DFT results

R-3m LaCuO2(01-12) on I-42m Cu2CdGeSe4(001) by r²SCAN+rVV10 with HSE06 band edges => VBO (LaCuO2 − Cu2CdGeSe4) -1.16 eV, CBO (LaCuO2 − Cu2CdGeSe4) 1.83 eV